DFT results

crystal	case	method	mean length of the O-Ru bonds to the surface [Å]	mean Bader charge of a molecule's largest adsorbed fragment [e]	change in the cell's dipole moment from the uninhibited surface (positive if its positive end points outward) [e Å]
clean ruthenium (0001) surface	inhibitor layer of acetic acid (bound by AcOH → C2H3O2* + ½ H2), grafting density 0.6 molecules/nm², 1.57 nm² simulation cell	r2SCAN+rVV10	2.09	-0.59	0.36